compound & system & functional & remark & result \\
\hline
hydroxylated m-HfO2(-111) surface (OH coverage: 2.3 nm⁻² terminal, 2.3 nm⁻² bridging) & band of the N-H stretch of NH bonded to C and Hf (one mode per cell) at the reacting site after the step OH* + aniline → NHPh* + H2O, simulation cell of 1.3 nm² & r2SCAN+rVV10 & such values missed their lab check in r2SCAN+rVV10; the product may have lower forms & harmonic frequency ω 3490 cm⁻¹; band position with Morse anharmonic correction 3328 cm⁻¹; harmonic frequency of the deuterated isotopologue (D replacing H) 2551 cm⁻¹ \\
Na2Si2O5 (amorphous) & reaction Na-O + H2O → Na-OH + H-O of one molecule with one Na-O bond, single typical site, bond length 2.33 Å, first shell of target Na: 5 O, of leaving O: 1 Si and 3 Na, angles to the bond at O: 94°, 101°, 113° & transition-state theory on r2SCAN+rVV10 & not checked against measurements; a learned potential made the glass; other bonds change too; the attacked bond doesn't fully break; no tunnelling or back reaction & base-10 logarithm of the ZPE-inclusive rate prefactor in s⁻¹ at 25 °C 13.1; base-10 logarithm of the ZPE-inclusive rate prefactor in s⁻¹ at 400 °C 13.3; base-10 logarithm of the ZPE-inclusive rate prefactor in s⁻¹ at 900 °C 13.4 \\
NiF⁺ formation via neutral loss of OH from NiF(OH)⁺ in the gas phase & - & ωB97M-V//ωB97X-D3(BJ) & not checked against measurements & fragmentation energy at 0 K 2.20 eV \\
gas-phase reaction Pb(OMe)4 → Pb(OMe)3 + OMe & - & r2SCAN-D4//PBE0-D3(BJ) & not checked against measurements & bond dissociation enthalpy (BDE) at 298 K 128.7 kJ mol⁻¹ \\